1. AlYZn (space group Imm2, No. 44): DFT (PBEsol) density of states N(E) averaged over approximately EF ± 0.2 eV 0.675 states/eV per atom
2. BaCd₂ (space group Imma, No. 74): HISS calculated Eg 0.00 eV